Compound  Symmetry  System  Functional  Remark  Result
amorphous In-Ga-Zn oxide (In:Ga:Zn = 1:4:1)  -  Ga atom (bonded to 4 O at 1.81 to 1.90 Å) (the higher in coupling of 2 such), defect-free, quenched sample 5  HSE06 on r²SCAN geometries  such values missed their lab check; a learned potential made the glass  ⁷¹Ga quadrupolar coupling constant C_Q 17.7 MHz
AlN(10-10), with one NH2 on each top Al and one H on each top N  -  Al atom (bonded to 3 Cl, and to 2 N of the surface) of intact adsorbed AlCl3, coverage 1.08 per nm²  r²SCAN on r²SCAN+rVV10 geometries  -  Bader atomic charge q(Al) in the electronic ground state 2.42 e; net Bader charge of the core-ionized aluminum atom, core-hole charge included 2.61 e; adsorbate Bader electron gain in the core-hole state (overstates charge transfer) 0.34
zircon-type HfSiO4  -  nitrogen at the oxygen position adjacent to a vacant oxygen site, defect charge +3, C1 point symmetry  HSE06 at r²SCAN's lattice  -  N–O bond length at the defect 1.523 Å
Ge-Sn bond breaking by F⁻(aq) in GeSn modeled as a GeH2(OH)-SnH3 cluster  -  microsolvated by 3 additional H2O, c(etchant) = 1 mol/L, direct path without an adduct  LC-ωPBE-D3(BJ)/SMD//B3LYP-D4  this method missed its lab check  log₁₀(k_TST/s⁻¹) per bond (25 °C, [etchant] = 1 M) -10.8
aqueous cleavage of the Si-O bond of Si(OH)-O at a corner of the cube Si8O12, whose other corners bear H (a cluster model of SiO2) by water (helped by H3PO4)  -  1 M etchant, 3 more waters treated explicitly, associative channel  LC-ωPBE-D3(BJ)/SMD//B3LYP-D4  this method missed its lab check; the change with temperature is unreliable  log₁₀(k_TST/s⁻¹) per bond (80 °C, [etchant] = 1 M) -2.4; log₁₀(k_TST/s⁻¹) per bond (160 °C, [etchant] = 1 M) -1.7
Ga vacancy near the pseudomorphic Al0.25Ga0.75N/GaN(0001) interface  -  3.6 Å deep in GaN from interface 1, the Ga-polar (0001) face of GaN in contact with Al0.25Ga0.75N, 4-fold N coordinated  HSE06  one site in one model; a metastable level; the defect moves or rebonds away from this site; this method missed its lab check  trap energy E_T − E_V for the +3/+2 transition, with respect to the GaN valence band 0.93 eV; energy from the +3/+2 defect transition level up to the GaN CBM 2.28 eV; trap energy E_T − E_V for the +3/+2 transition, with respect to the Al0.25Ga0.75N valence band 1.18 eV; energy from the +3/+2 defect transition level up to the Al0.25Ga0.75N CBM 2.54 eV
dissociation step *CH2NC → *CH2 + *CN on the (111) facet of NiSi terminated by both Ni and Si  -  -  harmonic transition-state theory on optB88-vdW//rev-vdW-DF2  the same calculation in rev-vdW-DF2 missed its lab check on barriers; the surface itself rearranges  log10 of the reverse rate constant in s⁻¹ at 300 °C, per site at unit coverages -1.5
single Cr adatom at an A step (with a square microfacet) of Ru(0001)  -  -  transition-state theory on PBEsol  the same calculation in r2SCAN+rVV10 missed its lab check on barriers; functionals disagree on its spin; the prefactor is assumed, and may be tenfold off  per-path rate constant for interlayer exchange down the step at 25 °C 260000 s⁻¹; per-path rate constant for interlayer exchange down the step at 100 °C 8.7e+06 s⁻¹; per-path rate constant for interlayer exchange down the step at 250 °C 4.8e+08 s⁻¹; per-path rate constant for interlayer exchange down the step at 400 °C 4.4e+09 s⁻¹
a-GaZnO (Ga:Zn = 5:1)  -  Zn atom (bonded to 4 O at 1.86 to 2.35 Å), melt-quench model no. 7, without defects  HSE06 on r²SCAN geometries  such values missed their lab check; a learned potential made the glass  ⁶⁷Zn C_Q 45.3 MHz
hydroxylated monoclinic ZrO2 (001) slab, 7.5 bridging OH per nm², 5.6 OH per nm² replaced by F  -  reaction OH(surface) + 1/2 F2(g) → F(surface) + 1/2 O2(g) + 1/2 H2(g), surface area of 1.07 nm² per cell  HSE06//r²SCAN+rVV10  not checked against measurements  average reaction energy from zero to this coverage -0.74 eV
GaAs(110) passivated with one OH group on every outermost Ga and one H atom on every outermost As  -  band of the Ga-O stretch of O bonded to Ga and Mo (mixed with the skeletal bend at Mo bonded to Cl and three O; one mode per cell) at the reacting site after the step O-H* + MoO2Cl2 → O-MoO2Cl* + HCl, in-plane cell area of 1.4 nm²  PBEsol  not checked against measurements; the product may have lower forms; rough, from few k-points  total in-plane IR intensity per cell (both components added) 25 km/mol
hydroxylated α-cristobalite SiO2(101) (single silanols, 4.9 OH/nm²)  -  band of the O-H stretch of weakly hydrogen-bonded OH bonded to Ru and Si (one mode per cell) at the reacting site after the step Ru(chd)(CO)3 → Ru(chd)(CO)2* + CO (chd = 1,3-cyclohexadiene), in-plane cell area of 1.6 nm²  rev-vdW-DF2  the product may have lower forms  bond length averaged over the stretching bonds 0.982 Å
aqueous [Y(C2H7O7P2)(H2O)6]²⁺  -  square antiprismatic, singlet, ligand bound by 2 phosphoryl O, protonated at alcohol O and phosphoryl O ×3; ligand, in any protonation state: 1-hydroxyethane-1,1-diphosphonate  B3LYP-D4/C-PCM with no outer waters  -  oxygen–hydrogen bond length for the most positive hydrogen 0.974 Å; zero-point energy (ZPE) 694.5 kJ mol⁻¹; CN_Y 8
rhenium cluster (n = 6) on a monolayer MoSe2 support  -  no chemical reaction with the support  r²SCAN+rVV10  this method missed its lab check  energy of the heaped or upright form relative to the flat-lying form -3.22 eV
HfAl2O5 in non-crystalline form  -  reaction Hf-O + HCl → Hf-Cl + H-O of one molecule with one Hf-O bond, for cleavage of one typical Hf–O bond of length 2.27 Å, Hf center bound to 7 O, departing O bound to 3 Al and 1 Hf, angles at O of 79°, 100° and 125° to the bond  PBE0-D3(BJ) on r²SCAN+rVV10 geometries  a learned potential made the glass  calculated Γ-point band gap of the cell before the molecule is introduced 6.58 eV
gas-phase dissociative electron attachment e⁻ + CoCp(CO)(thf) → Co(CO)(thf) + Cp⁻  -  thf: tetrahydrofuran  B2GP-PLYP-D3(BJ)//ωB97X-D3(BJ)  not checked against measurements; a ground state's spin is unsure; spin-contaminated; an electronic state is unsure  thermochemical threshold at 0 K 1.09 eV
rock salt ZnO with Sn on 2.08% of the cation sites and compensating vacancies on 2.08% of the cation sites  -  stress-free, one quasi-random Zn46SnO48 cell  LDA  not checked against measurements  lattice parameter a 4.220 Å
CH3OH* dissociation into CH3* and OH* on Cl-precovered Ir(111) (7.8 Cl/nm²)  -  in-plane cell area 1.03 nm²  harmonic transition-state theory on optB88-vdW//rev-vdW-DF2  the same calculation in rev-vdW-DF2 missed its lab check on clean surfaces' barriers; the layer rearranges into a higher form than its reference, and a lower one may exist; the search may have missed a lower arrangement of the layer; a lower path, on which other bonds change too, may exist  decadic logarithm of the forward rate coefficient in s⁻¹ at 200 °C -14.3; decadic logarithm of the forward rate coefficient in s⁻¹ at 300 °C -9.5; decadic logarithm of the forward rate coefficient in s⁻¹ at 400 °C -6.1; log10 of the reverse rate constant in s⁻¹ at 300 °C, per site at unit coverages -4.8
amorphous In-Ga oxide (In:Ga = 3:1)  -  O atom (bonded to 2 In and 1 Ga; 3.92 Å from the defect) at interstitial H (charge +1; as a hydroxyl; nearest metals In at 2.5 Å, In at 2.7 Å, In at 2.9 Å, In at 3.2 Å and In at 3.3 Å)  LAK on r²SCAN geometries  such values missed their lab check; a learned potential made the glass  ¹⁷O quadrupole coupling C_Q (eQV_zz/h) 5.70 MHz
Co at the Ir/TaN coincidence phase boundary, (111) plane of Ir against the N-terminated (0001) plane of WC-type TaN  -  A = 1.02 nm² per solute, coincidence lattice of 16:13 surface meshes, azimuthal rotation 13.9°, TaN strained by 2.7% and 2.7%  r2SCAN  this method missed its lab check; an idealized interface, with no sites tried inside the TaN; the fracture surfaces are metastable  solute-induced change in the work of separation per solute atom in the Rice-Wang model, solute on the Ir side after fracture (negative = embrittling) -0.98 eV; change in work of separation per unit area (solute on the Ir fracture surface) -0.15 J m-2
intermetallic RhAl  Pm-3m  niobium at the rhodium position  PBEsol on r²SCAN geometries  not checked against measurements  defect formation energy of dissolved Nb, chemical potentials fixed by bulk Nb and bulk Rh 2.92 eV
Ru_3 cluster on TiN(111) with NH at 100% of the next-layer N sites  -  most favorable adsorption geometry found, cluster unreacted with the surface  r²SCAN+rVV10  this method missed its lab check; a much lower form counts as reacted only by a slightly stretched bond; rests on an intact structure that is metastable against reacting with the surface; an idealized termination  E_f/atom, referenced to the bulk metal 3.49 eV; cohesive energy per atom of the adsorbed cluster, including its bonding to the surface, vs. free atoms (positive = bound) 3.18 eV
reaction of TaClI4 with HCl to form TaCl2I3 and HI in the gas phase  -  -  transition-state theory with Eckart tunneling on CCSD(T)//ωB97X-D3(BJ)  the same calculation in ωB97M-V missed its lab check on rates; its basis overbinds saddles with such heavy atoms, so the barrier is probably too low  log10 of the high-pressure-limit rate constant (cm³ molecule⁻¹ s⁻¹) at 100 °C -15.8; log10 of the high-pressure-limit rate constant (cm³ molecule⁻¹ s⁻¹) at 200 °C -15.2; log10 of the high-pressure-limit rate constant (cm³ molecule⁻¹ s⁻¹) at 300 °C -14.8; log10 of the high-pressure-limit rate constant (cm³ molecule⁻¹ s⁻¹) at 400 °C -14.5
amorphous In-Zn oxide (In:Zn = 1:1)  -  Zn atom (neighbours O at 1.95, 2.02 and 2.02 Å; H at 1.60 Å; nearest metal Zn at 2.77 Å; 1.6 Å from the defect) at an O vacancy holding one H (charge +1; as H on metal; the missing O was bonded to 1 In and 2 Zn; nearest metals Zn at 1.8 Å, Zn at 1.9 Å, In at 2.4 Å, In at 3.4 Å and Zn at 3.5 Å)  r²SCAN ΔSCF  not checked against measurements; a learned potential made the glass; without the cell's charged background, about 0.2 eV higher per unit of positive charge  Zn 2p XPS binding energy shift vs. the mean over Zn atoms in the defect-free film 0.44 eV